Simulation summary

With PBEsol, we obtain for Sr2Cu2MgO2Se2 (I4/mmm) an E_form of -1.74 eV/atom.

Calculations on ordered WS1.5Te0.25Se0.25 (P1) with PET-OMat-S+D3(BJ) (machine-learned potential) yield an E_form of -0.78 eV/atom.

Calculations on Cr2SbTe6 (P-31m) with SCAN+rVV10 yield a net magnetic moment μ of 0.54 μ_B/atom.

With optPBE-vdW, we obtain for ordered CdS0.5Te0.5 (R3m) a theoretical bandgap energy of 0.00 eV.

Calculations on Ga2B4N5P (P3m1) (on the lattice of Al2B4N5P) with rVV10 (remark: doubtful) yield a N(E) within ~0.4 eV of EF of 0.201 states/eV per atom.

Calculations on Ni2MnFe (Pmm2) with HSE06 yield a N(E) within ~0.4 eV of EF of 0.378 states/eV per atom, a spin polarization P close to the Fermi level of -39.98 % and a largest atomic spin magnetic moment of 3.756 Bohr magnetons.

Calculations on Sr2Zn2As3 (C2/m) (-1.2% biaxial strain in the (001) plane) with PBEsol yield a theoretical bandgap energy of 0.00 eV.

Calculations on PbCu2O3 (Cmmm) with PBEsol yield a lowest optical phonon frequency at Γ (imaginary shown as negative) of -120.7 cm⁻¹.